{"formula": "Mg1 O1", "case": "Ga–vacancy defect pair (Ga(Mg)–v(O)), charge 0, spin 1/2, about C4v symmetry, nucleus: Mg with 5 O at 2.06 to 2.11 Å, 4.03 Å from the atom with the most spin", "xc": "HSE06 hybrid DFT", "remark": "the isotropic part lacks core polarization", "principal ²⁵Mg hyperfine value (smallest in size) [MHz]": -40.5, "principal ²⁵Mg hyperfine value (middle in size) [MHz]": -40.5, "principal ²⁵Mg hyperfine value (largest in size) [MHz]": -48.0}